Calculated properties

Q: What does HSE06 give for the (11-20) surface plane of ruthenium(VI) oxide (RuO3) in P6322 (11.8 Å film)?
A: The calculated bandgap is 0.00 eV.

Q: What does r2SCAN+rVV10 give for the Nb2NiGe2(100) surface in C2/m (8.6 Å film)?
A: The calculated bandgap is 0.00 eV.

Q: What does PBEsol+SOC give for a (101) slab of MgSc4Ag (about 13 Å thick, with Zr for the outermost Sc)?
A: The calculated bandgap is 0.00 eV.

Task: estimate the r2SCAN+D4 result for a freestanding sheet of SbS2 in C2/m (2 layers).
Answer: calculated bandgap 1.47 eV